With MACE-MPA-0+D3(BJ) (machine-learned potential), we obtain for a neutral Se vacancy in CdZn2SSe2 [I-4m2] (30-atom cell, from the pure elements) a formation energy E_f of 2.73 eV.